Calculated properties

amorphous HfO2 with 6.7×10¹⁴ OH/cm², reaction [C4H9S]* + Hf(NO3)4 → NO3* + [C4H9S]Hf(NO3)3 at a full inhibitor layer of butanethiol (bound by BuSH + OH* → C4H9S* + H2O; 3.3 per nm²), less one molecule per cell,, in-plane cell area 1.19 nm² by HSE06-D3(BJ)//r²SCAN+rVV10 (remark: not checked against measurements; one patch of a glass that a learned potential made) -> ΔE, separated reactants → separated products 1.06 eV